crystal; system; functional; remark; result
surface reaction AlH3F_ads → AlH2F_ads + H_ads on single-crystal W(110); -; harmonic transition-state theory on optB88-vdW//rev-vdW-DF2; the same calculation in rev-vdW-DF2 missed its lab check on barriers; "base-10 logarithm of the forward reaction rate constant in s⁻¹ at 200 °C 12.5; base-10 logarithm of the forward reaction rate constant in s⁻¹ at 300 °C 12.6; base-10 logarithm of the forward reaction rate constant in s⁻¹ at 400 °C 12.7; log10 of the reverse rate constant in s⁻¹ at 300 °C, per site at unit coverages 10.8"
gas-phase DEA reaction YBr2(NH2) + e⁻ → YBr(NH2)⁻ + Br; -; PBE0-D3(BJ)//ωB97X-D3(BJ); not checked against measurements; thermodynamic threshold (T = 0 K) 3.68 eV
tungsten incorporated at one Si lattice site 5.6 Å beneath the ZrSi2(021) surface (Si-terminated); axes c < a < b, W relaxes off the site; rev-vdW-DF2; this method missed its lab check on pure metals; reaction energy ΔE for host + W(s) → W-substituted host + Si(s) 2.54 eV
β-Si3N4(0001) (6.0 NH2/nm², 6.0 NH/nm²); "surface Si atom (bonded to 4 N; 2.9 Å below the surface's top heavy atom; one of 9 alike)"; HSE06 ΔSCF on r²SCAN+rVV10 geometries; its lab check passed, but had no case like this; silicon 2p3/2 ionisation energy referred to the vacuum level and calibrated against one measured line 104.72 eV
amorphous InGaZnO4; "O atom (bonded to 2 In, 1 Ga and 1 Zn; 3.54 Å from the defect) at an O vacancy (charge +2; the missing O was bonded to 2 In and 1 Ga; nearest metals Ga at 2.4 Å, In at 2.5 Å, In at 2.5 Å, Ga at 3.0 Å and Zn at 3.1 Å)"; DFT-r2SCAN; "not checked against measurements; a learned potential made the glass; without the cell's charged background, about 0.2 eV higher per unit of positive charge; with the core hole its sign may differ"; "initial-state chemical shift of the O 1s binding energy from its mean in the defect-free film -0.31 eV; ΔE_B(O 1s, initial state) with respect to the same site in the defect-free cell 0.05 eV"
α-Al2O3; interstitial Al, charge +2, spin 1/2, about C3 symmetry, nucleus: Al with 3 O at 1.77 Å and 1 Al at 2.25 Å, with the most spin; DD-PBE0 on HSE06 geometries; "this charge is never the stable one; the isotropic part lacks core polarization"; "²⁷Al Fermi contact coupling A_iso 1337 MHz; ²⁷Al anisotropic hyperfine constant b (A∥ = a + 2b) 49.2 MHz"
reaction CHCHCHCHCHCC* + O* → CCHCHCHCHCC* + OH* on the Mo(110) surface; -; r²SCAN+rVV10//rev-vdW-DF2; the same calculation in rev-vdW-DF2 missed its lab check; energy barrier measured from the isolated adsorbed reactants 1.57 eV
OH-terminated α-cristobalite SiO2(101) with 4.9 single Si-OH groups per nm²; band of the O-H stretch of hydrogen-bonded OH bonded to Hf and Si (one mode per cell) at the reacting site before the step O-HfCl3* + N2H4 → O-HfCl2(NHNH2)* + HCl (earlier: HfCl4 binds at O-H and loses Cl as HCl), 1.6 nm² surface cell; DFT-PBEsol; -; mean bond distance of the stretching bonds 0.998 angstrom
otherwise clean Si(001)-2×1; "reaction Al(CH3)2* → AlCH3* + CH3* (decomposition of an adsorbed fragment; the group's CH3 moves to a surface Si atom that is three or more bonds from its site, and its Al atom bonds to a surface Si atom that is two bonds from its site) at the two atoms of one dimer (Si-Al(CH3)2 and Si-CH3), 2.36 nm² cell"; rev-vdW-DF2//r²SCAN+rVV10; "not checked against measurements; the surface rearranged as it relaxed"; reaction energy to the product, at the best site found -1.27 eV
gas-phase ion-pair formation e⁻ + Si(NMe2)(OEt) → Si(OEt)⁺ + NMe2⁻ + e⁻; -; ωB97M-V//ωB97X-D3(BJ); not checked against measurements; thermodynamic threshold (T = 0 K) 9.44 eV
[Fe(NH3)2(H2O)4]²⁺(aq); octahedral, S = 2; B3LYP-D4/C-PCM with no outer waters; -; "length of the O–H bond to the most positive H atom 0.971 angstrom; zero-point vibrational energy 451.1 kJ/mol; ligancy of Fe 6"
bare Cu(111); reaction Si2Cl6 → Si(SiCl3)Cl2* + Cl*, 0.88 nm² cell; r²SCAN+rVV10; "this method missed its lab check on barriers; a lower, reacted state exists"; activation energy E_a referenced to the adsorbed state 0.67 eV